crystal & symmetry & case & method & remark & result \\
\hline
tetragonal HfZrMnRh (0 0 1) & #99 & top layer Rh, then Hf and, on the other side, top layer Zr, then Mn & DFT-r2SCAN & - & mean specific surface energy 2.24 J m⁻²; tensile surface stress averaged over both faces and all in-plane directions 1.7 N/m \\
BaHfSi3O9 & P-6c2 & erbium on the barium site, under the most favorable growth conditions for the defect & r2SCAN with HSE06 band edges & - & E$_{form}$ at the VBM (q = +1) -1.98 eV; E$_{form}$ at the VBM (q = 0) 3.29 eV; E$_{form}$ at the VBM (q = -1) 9.76 eV \\
orthorhombic Cr$_{3}$AlB$_{4}$ (0 0 1) & #47 & top layer Cr, then B & DFT-r2SCAN & - & work function 4.30 eV \\
famatinite (Cu$_{3}$SbS$_{4}$) & - & dilute Al impurity & DFT-r2SCAN & it replaces Sb; with a chemical potential of -0.85 eV for the replaced atom & ΔH$_{sol}$ (elemental solute reference) -3.59 eV \\
monoclinic Cu$_{2}$PtO$_{5}$ (0 0 1) & #15 & top layer a half layer of O, then a half layer of Pt, a half layer of O and O & DFT-r2SCAN & - & outward relaxation of surface O atoms relative to the slab center -0.33 Å \\
CrNiAs2 & Pnnm & (100) surface, ending in As over CrNi, As, As, CrNi and As & DFT-r2SCAN & - & work function 4.88 eV \\
monoclinic Ba$_{8}$In$_{8}$O$_{19}$ & #8 & O-site vacancy, at (0.22, 0.11, 0.26) on the 4b Wyckoff position & r2SCAN with HSE06 band edges & further charges may be stable; Its formation energy is below zero at every Fermi level, so either the crystal takes up this defect in bulk, or a competing phase that would limit it isn't listed & zero-phonon line energy E$_{ZPL}$ for capture of an electron by the defect with charge +1 1.60 eV; reorganisation energy λ for electron capture by a centre of charge +1 0.68 eV; average phonon energy ⟨ħω⟩ for electron trapping at a defect of charge +1 46 meV; lower limit of the Huang-Rhys parameter for electron capture at q = +1 14.9; classical CC-diagram barrier to nonradiative electron trapping by a defect of charge +1 0.31 eV; luminescence band maximum for radiative capture of an electron by the defect with charge +1 0.92 eV \\
cubic Y2O3 & Ia-3 & As on Y's site, site 8a at 0 0 0, in the growth that favours it most & r2SCAN with HSE06 band edges & - & formation energy with the Fermi level at midgap 1.70 eV \\
Ge$_{0.238}$Ti$_{0.762}$O$_{2}$ & #136 & configurationally random alloy & DFT-r2SCAN & - & mixing energy 14.9 meV per atom; regular-solution interaction parameter 0.246 eV per shared site; theoretical density 4.67 g/cm^3; unit-cell volume increase over the Vegard value 0.3 % \\
orthorhombic Ca$_{2}$ZrO$_{4}$ & #55 & antisite Ca on the Zr sublattice, under the most favorable growth conditions for the defect & r2SCAN with HSE06 band edges & further charges may be stable & formation energy with the Fermi level at midgap 0.09 eV \\
tetragonal Y$_{2}$AuIn (1 0 2) & #123 & top layer Y, then AuIn & DFT-r2SCAN & - & outward relaxation of surface Y atoms relative to the slab center 0.14 Å \\
beta-silicon nitride & #176 & B on the Si site adjacent to P on the Si site & DFT-HSE06 & shallow levels aren't counted & highest stable charge state q$_{max}$ 1 e \\
SbO(PO4) & C2/c & (001) surface, ending in half a plane of Sb over O & DFT-r2SCAN & - & outward relaxation of surface Sb atoms relative to the slab center -0.05 Å \\
monoclinic CuZnGaSe$_{3}$ & #8 & Mg on the Ga site, under the most favorable growth conditions for the defect & r2SCAN with HSE06 band edges & - & formation energy with the Fermi level at midgap 0.08 eV \\
monoclinic Bi$_{5}$Fe$_{2}$O$_{12}$ & #12 & - & DFT-r2SCAN & - & formation energy from the elements -1.27 eV per atom \\
rhombohedral ordered Ga$_{1.5}$Al$_{0.5}$O$_{3}$ & #148 & Mg on the Ga site, Wyckoff 6c, x = 0, y = 0, z = 0.18 & r2SCAN with HSE06 band edges & - & trap level E$_{t}$ − E$_{v}$ (0/−1) 1.29 eV; trap depth E$_{c}$ − E$_{t}$ (0/−1) 3.98 eV \\